Calculated properties

NbSi₂/AlGaN₂(10-10) interface | r2SCAN with HSE06 band edges (remark: this method failed its lab check) | Ec − EF at the interface: 1.42 eV | EF − Ev at the interface: 2.77 eV
GaN with a Ga₀.₆Dy₀.₄O₁.₅ overlayer | r2SCAN with hybrid band edges (remark: a learned potential made the glass; this method failed a lab check: barrier for electrons; 4f levels left out) | electron barrier height: 0.661 eV